bare (100) face of TiN, Mo(CO)6 adsorbed on a full inhibitor layer of butanethiol (bound by BuSH → C4H9S* + ½ H2; 5.6 per nm²), less one molecule per cell,, slab cell with a surface area of 1.78 nm² / rev-vdW-DF2//r2SCAN+rVV10 (remark: not checked against measurements; the reference layer relaxed to a lower form) / molecular adsorption energy (negative if bound): -0.31 eV
bare cubic TaN(100), distorted, tetrakis(dimethylamido)hafnium adsorbed on a full inhibitor layer of aniline (bound by aniline → C6H6N* + ½ H2; 3.9 per nm²), 1.54 nm² cell, gas at 10 Pa / transition-state theory on rev-vdW-DF2//r2SCAN+rVV10 (remark: not checked against measurements; its electronic state is in doubt; the ideal slab's distortion is peculiar to this cell; with estimated vibrations) / log10 of the equilibrium fractional coverage by the intact molecule, ignoring reactions (250 °C): -9.8
amorphous SiO2 with 4.1 OH per nm², HfCl4 adsorbed on a full inhibitor layer of (dimethylamino)dimethyl(octyl)silane (bound by SiMe2(nOct)(NMe2) + H* → SiC10H23* + C2H7N; 2.8 per nm²), 1.45 nm² cell / rev-vdW-DF2//r2SCAN+rVV10 (remark: not checked against measurements; one patch of a glass that a learned potential made; the slab has a lower form) / molecular adsorption energy (negative if bound): -0.57 eV
bare copper(111), tricarbonyl(trimethylenemethane)ruthenium adsorbed on a full inhibitor layer of butyltrihydroxysilane (bound by Si(nBu)(OH)3 → SiC4H11O3* + ½ H2; 5.4 per nm²), slab cell with a surface area of 1.48 nm² / r2SCAN+rVV10 (remark: not checked against measurements; the reference layer relaxed to a lower form) / molecular adsorption energy (negative if bound): -0.37 eV
amorphous HfO$_2$ with 6.7×10¹⁴ OH/cm², reaction O-H* + ZrCp(NMe2)3 → O-Zr(C5H5)(NMe2)2* + HNMe2 (ZrCp(NMe2)3 = (cyclopentadienyl)tris(dimethylamido)zirconium) at a full inhibitor layer of aniline (bound by aniline + OH* → C6H6N* + H2O; 4.2 per nm²), 1.19 nm² slab cell, gas phase at 10 Pa / transition-state theory on ωB97M-V//r2SCAN+rVV10 (remark: not checked against measurements; a surface atom is drawn up, over an unknown barrier; from a constrained structure, not a true saddle; one patch of a glass that a learned potential made; with estimated vibrations) / log10 of the net rate per site in s⁻¹, ignoring competing reactions (150 °C): -21.1 / log10 of the net rate per site in s⁻¹, ignoring competing reactions (250 °C): -18.1 / log10 of the net rate per site in s⁻¹, ignoring competing reactions (350 °C): -16.0
bare tungsten(110), MoF6 adsorbed on a full inhibitor layer of aniline (bound by aniline → C6H6N* + ½ H2; 2.7 per nm²), less one molecule per cell,, 1.48 nm² slab cell, gas phase at 10 Pa / transition-state theory on optB88-vdW//r2SCAN+rVV10 (remark: not checked against measurements; with estimated vibrations) / log10 of the equilibrium fractional coverage by the intact molecule, ignoring reactions (400 °C): 0.0
bare ruthenium(0001), reaction C8H18O3P* + H2O → OctPO3H2 + OH* at a full inhibitor layer of octylphosphonic acid (bound by OctPO3H2 → PC8H18O3* + ½ H2; 5.7 per nm²), slab cell with a surface area of 1.57 nm² / r2SCAN+rVV10 (remark: other bonds change too) / Bader charge of the reacting H atom at the transition state: 0.66 e
amorphous MoO3 with 4.1 OH per nm² (a model of molybdenum's native oxide), reaction RuCp2 → Ru(C5H5)* + C5H5* (RuCp2 = bis(cyclopentadienyl)ruthenium), 1.46 nm² cell / HSE06-D3(BJ)//r2SCAN+rVV10 (remark: r2SCAN+rVV10 missed its lab check on barriers; a higher saddle may lie on the way; a lower path may exist; its electronic state is in doubt; one patch of a glass that a learned potential made; the path was followed in a higher electronic state; the saddle covers only part of the step) / transition-state energy (relative to the separated reactants): 2.20 eV
bare rhodium(111), reaction [C6H6N]* + Ru(tmm)(CO)3 → [C6H6N]Ru(tmm)(CO)2* + CO (Ru(tmm)(CO)3 = tricarbonyl(trimethylenemethane)ruthenium) at a full inhibitor layer of aniline (bound by aniline → C6H6N* + ½ H2; 3.0 per nm²), less one molecule per cell,, 0.99 nm² slab cell, gas phase at 10 Pa / transition-state theory on rev-vdW-DF2//r2SCAN+rVV10 (remark: not checked against measurements; from a constrained structure, not a true saddle; its electronic state is in doubt; r2SCAN+rVV10's magnetism here may be an artefact; with estimated vibrations) / Arrhenius activation energy of the reaction from the adsorbed state (250 °C): 0.33 eV / log10 of the rate constant of the reaction from the adsorbed state in s⁻¹ (250 °C): 8.2 / log10 of the reverse rate constant in s⁻¹ (250 °C): 0.7 / log10 of the forward rate per site in s⁻¹, ignoring the reverse reaction (250 °C): -0.1
amorphous Ta2O5 with 4.7 OH per nm², carrying the product of O-H* + Ru(acac)3 → O-Ru(acac)2* + Hacac, reaction Ru(acac)2* + H2 → RuH(acac)* + Hacac, 1.27 nm² slab cell, gas phase at 10 Pa / transition-state theory on r2SCAN+rVV10 (remark: not checked against measurements; a higher saddle may lie on the way; an unconfirmed saddle; from a constrained structure, not a true saddle; one patch of a glass that a learned potential made; the slab has a lower form) / Arrhenius activation energy of the reaction from the adsorbed state (250 °C): 1.35 eV / log10 of the prefactor of the reaction from the adsorbed state in s⁻¹ (250 °C): 12.6 / log10 of the rate constant of the reaction from the adsorbed state in s⁻¹ (250 °C): -0.4
(0001) surface of wurtzite CoO bearing 5.7 bridging OH groups per square nanometre, representing cobalt native oxide, reaction [C2H5O]* + Hf(NMe2)4 → NMe2* + [C2H5O]Hf(NMe2)3 (Hf(NMe2)4 = tetrakis(dimethylamido)hafnium) at a full inhibitor layer of ethanol (bound by EtOH + OH* → C2H5O* + H2O; 5.7 per nm²), less one molecule per cell,, 1.40 nm² slab cell, gas phase at 10 Pa / transition-state theory on optB88-vdW//r2SCAN+rVV10 (remark: not checked against measurements; from a constrained structure, not a true saddle; this method nearly closes the oxide's gap; with estimated vibrations) / Arrhenius activation energy of the reaction from the adsorbed state (250 °C): 1.18 eV / log10 of the rate constant of the reaction from the adsorbed state in s⁻¹ (250 °C): -1.5 / log10 of the reaction probability per collision (250 °C): -13.5
bare molybdenum(110), reaction InCp → C5H4In* + H* (by C-H scission; InCp = (cyclopentadienyl)indium) at a full inhibitor layer of aniline (bound by aniline → C6H6N* + ½ H2; 2.6 per nm²), 1.54 nm² slab cell, gas phase at 10 Pa / transition-state theory on optB88-vdW//r2SCAN+rVV10 (remark: not checked against measurements; an unconfirmed saddle; assumes that the H is carried off; the inhibitors move aside, over an unknown barrier; with estimated vibrations) / log10 of the net rate per site in s⁻¹, ignoring competing reactions (150 °C): -13.7 / log10 of the net rate per site in s⁻¹, ignoring competing reactions (250 °C): -11.1 / log10 of the net rate per site in s⁻¹, ignoring competing reactions (350 °C): -9.3
hydroxylated (0001) surface of hexagonal La$_2$O$_3$ with 10.0 OH groups per nm², reaction [C4H9S]* + MoO2Cl2 → Cl* + [C4H9S]MoO2Cl at a full inhibitor layer of butanethiol (bound by BuSH + OH* → C4H9S* + H2O; 5.8 per nm²), 1.20 nm² slab cell, gas phase at 10 Pa / transition-state theory on optB88-vdW//r2SCAN+rVV10 (remark: not checked against measurements; from a constrained structure, not a true saddle; in the adsorbed product the ligand only bridges to the surface; other bonds change too; the constraint may raise the top; the slab has a lower form; the surface has many forms, and lower ones may exist; with estimated vibrations) / log10 of the reverse rate constant in s⁻¹ (400 °C): 9.9
amorphous WO3 with 4.1 OH per nm² (a model of tungsten's native oxide), carrying the product of O-H* + Mo(NtBu)2(NMe2)2 → O-Mo(NtBu)2(NMe2)* + HNMe2, reaction Mo(NtBu)2(NMe2)* + H2 → MoH(NtBu)(NHtBu)(NMe2)*, slab cell with a surface area of 1.46 nm² / r2SCAN+rVV10 (remark: one patch of a glass that a learned potential made; the precursor's own reaction is doubtful) / Bader charge of the reacting Mo atom at the transition state: 2.28 e / Bader charge of the reacting N atom at the transition state: -1.15 e
bare tetragonal W$_2$N(001), β-Mo$_2$N-type, tricarbonyl(trimethylenemethane)ruthenium adsorbed, slab cell with a surface area of 1.46 nm² / transition-state theory on optB88-vdW//r2SCAN+rVV10 (remark: not checked against measurements; its electronic state is in doubt; the adsorbed molecule has a nearly broken bond; the slab has a lower form) / Arrhenius activation energy of molecular desorption (250 °C): 4.28 eV / log10 of the rate constant of molecular desorption in s⁻¹ (150 °C): -30.1 / log10 of the rate constant of molecular desorption in s⁻¹ (250 °C): -20.4 / log10 of the rate constant of molecular desorption in s⁻¹ (350 °C): -13.8 / log10 of the rate constant of molecular desorption in s⁻¹ (450 °C): -9.0
(0001)-oriented 4H-SiC whose topmost Si atoms each carry one OH, reaction O-H* + RuCp2 → O-Ru(C5H5)* + CpH (RuCp2 = bis(cyclopentadienyl)ruthenium), 0.98 nm² slab cell, gas phase at 10 Pa / transition-state theory on r2SCAN+rVV10 (remark: this method missed its lab check on sticking probabilities; a lower path may exist; on the hexagonally stacked one of this polytype's two terraces) / Arrhenius activation energy of the reaction from the adsorbed state (250 °C): 2.92 eV / log10 of the prefactor of the reaction from the adsorbed state in s⁻¹ (250 °C): 12.4 / log10 of the rate constant of the reaction from the adsorbed state in s⁻¹ (250 °C): -15.7 / log10 of the reverse rate constant in s⁻¹ (250 °C): -0.7 / log10 of the reaction probability per collision (250 °C): -27.7
amorphous Al$_2$O$_3$ with 7.2×10¹⁴ OH/cm², reaction C11H19O2* + H2 → Hthd + H* at a full inhibitor layer of 2,2,6,6-tetramethyl-3,5-heptanedione (enol) (bound by Hthd + OH* → C11H19O2* + H2O; 1.8 per nm²), slab cell with a surface area of 1.11 nm² / optB88-vdW//r2SCAN+rVV10 (remark: r2SCAN+rVV10 missed its lab check on layers' densities and losses; one patch of a glass that a learned potential made; the slab has a lower form) / reaction energy (from the separated reactants to the adsorbed products): 1.83 eV / reaction energy (from the separated reactants to the separated products): 2.82 eV / desorption energy of the gaseous product: 0.99 eV
bare platinum(111), reaction HfCl4 → HfCl3* + Cl* at a full inhibitor layer of trimethoxy(propyl)silane (bound by Si(nPr)(OMe)3 → SiC6H15O3* + ½ H2; 1.8 per nm²), 1.67 nm² slab cell, gas phase at 10 Pa / transition-state theory on r2SCAN+rVV10 (remark: not checked against measurements; from a constrained structure, not a true saddle; the top may be a constrained point on the way into the layer; with estimated vibrations) / log10 of the reverse rate constant in s⁻¹ (250 °C): 8.6
bare iridium(111), inhibitor layer of (dimethylamino)trimethylsilane (bound by SiMe3(NMe2) → SiC5H14N* + ½ H2), slab cell with a surface area of 1.59 nm² / RPBE//r2SCAN+rVV10 (remark: r2SCAN+rVV10 missed its lab check on layers' densities and losses) / saturation coverage (until sites run out or further molecules gain over 0.8 eV less than the first): 1.9 molecules per nm²
Si(110), with one H on each top Si atom, reaction MoCl5 → MoCl4* + Cl* (opening one of the surface's Si-Si bonds), 1.25 nm² cell / r2SCAN+rVV10 (remark: this method missed its lab check on barriers; a higher saddle may lie on the way; a spin crossing wasn't calculated; other bonds change too) / activation barrier (from the adsorbed state): 1.29 eV / transition-state energy (relative to the separated reactants): 0.80 eV / largest barrier from a minimum on the path itself: 1.45 eV